DFT results

* the aqueous cleavage of the Si-N bond of SiF3-NHCH3 (a cluster model of SiCN) by F⁻, 3 further explicit waters, etchant at 1 mol/L, associative path: ωB97M-V/SMD//B3LYP-D4 (remark: this method missed its lab check; ωB97M-V's Si-N barriers are far below those from measured etch rates) gas-phase electronic part of the Gibbs energy barrier at 25 °C 19.8 kJ/mol, continuum solvation part of the Gibbs energy barrier at 25 °C 37.5 kJ/mol, zero-point part of the Gibbs energy barrier at 25 °C -8.9 kJ/mol, thermal enthalpy part of the Gibbs energy barrier at 25 °C 2.4 kJ/mol, entropic (-TΔS) part of the Gibbs energy barrier at 25 °C -7.1 kJ/mol
* aqueous cleavage of the Si-O bond of Si-OH at a corner of the cube Si8O12, whose other corners bear H (a cluster model of SiO2) by water (helped by H3PO4), associative pathway, 3 additional explicit waters, etchant concentration 1 mol/L: ωB97M-V/SMD//B3LYP-D4 (remark: this method missed its lab check) gas-phase electronic part of the Gibbs energy barrier at 25 °C -40.4 kJ/mol, continuum solvation part of the Gibbs energy barrier at 25 °C 60.8 kJ/mol, zero-point part of the Gibbs energy barrier at 25 °C 1.3 kJ/mol, thermal enthalpy part of the Gibbs energy barrier at 25 °C -3.9 kJ/mol, entropic (-TΔS) part of the Gibbs energy barrier at 25 °C 68.0 kJ/mol